Cd substituting for In (site 2 of 2) in ScIn2GaN4 (R3m) (1 in 8) was studied in r2SCAN+rVV10, where its substitution energy equals 1.82 eV.

C replacing N in As3 In5 N2 (Cm) (1/6 substitution) was studied in PET-OMat-S (machine-learned potential), where its substitution energy equals 1.90 eV.

Na replacing Hf in Ge1 Hf1 O4 (C2/c) (1/4 substitution) was studied in SevenNet-0 (machine-learned potential), where its substitution energy equals 11.71 eV.

Co substituting for S (site 3 of 8) in AsS2 (P21) (1 in 16) was studied in DFT (LDA) (remark: doubtful: it includes the strain energy of another functional's geometry), where its substitution energy equals 2.18 eV.

Within optB86b-vdW, Al replacing Ni in Bi1 Ni1 Te1 (Pmn21) (1/8 substitution) (remark: doubtful: it includes the strain energy of another functional's geometry) is found to have a substitution energy of 0.33 eV.

Within DFT-PBEsol, Sn replacing Ga (site 1 of 2) in Ga2 Mg3 N8 Si3 (P-4) (1/4 substitution) is found to have a substitution energy of 2.93 eV.

In replacing Zn (next to 3 Hf, 8 Ni and 3 Zn) in Hf1 Ni3 Zn2 (P-3m1) (1/12 substitution) was studied in DFT (LDA) (remark: doubtful: it includes the strain energy of another functional's geometry), where its substitution energy equals 0.52 eV.

Within DFT (LDA), Mg replacing In (next to 2 As and 2 P) in As3 Ga4 In2 P3 (P1) (1/4 substitution) (remark: doubtful: it includes the strain energy of another functional's geometry) is found to have a substitution energy of -0.13 eV.

La replacing Ti (site 3 of 3) in Ba2 O13 Ti6 (C2/m) (1/12 substitution) was studied in r2SCAN+SOC (remark: doubtful: it includes the strain energy of another functional's geometry), where its substitution energy equals 0.28 eV.

Vanadium replacing Nb (site 1 of 2) in C1 Nb1 (P63/mmc) (1/24 substitution) was studied in optPBE-vdW (remark: doubtful: it includes the strain energy of another functional's geometry), where its substitution energy equals 0.70 eV.

Sb replacing Ge (next to 3 Si and 1 Sn) in Ge6 Si5 Sn1 (P2) (1/12 substitution) was studied in DFT (LDA) (remark: doubtful: it includes the strain energy of another functional's geometry), where its substitution energy equals 0.91 eV.

Within DFT (LDA), Zn substituting for Mg (site 4 of 4) in Ca3Mg7Ag4 (C2/m) (1 in 21) (remark: doubtful: it includes the strain energy of another functional's geometry) is found to have a substitution energy of 0.02 eV.

Within DFT (LDA), In replacing Zn in Ca1 Cu8 Zn4 (C2/m) (1/8 substitution) (remark: doubtful: it includes the strain energy of another functional's geometry) is found to have a substitution energy of 0.64 eV.

Within hybrid DFT (HSE06), F replacing O in rhombohedral LaCuO3 (1/24 substitution) (remark: doubtful: the cells may differ in a second way, such as a distortion that only some of them made, so their differences needn't come from the stated change) is found to have a substitution energy of -3.71 eV.

Within hybrid DFT (HSE06), Pb replacing Ga in Ga1 Mg2 N4 Sb1 (Pmn21) (1/4 substitution) (remark: doubtful: it includes the strain energy of another functional's geometry) is found to have a substitution energy of 4.14 eV.

Within DFT (LDA), Ga substituting for Zn in Sc4AgZn2In (R-3m) (1 in 8) (remark: doubtful: it includes the strain energy of another functional's geometry) is found to have a substitution energy of -0.58 eV.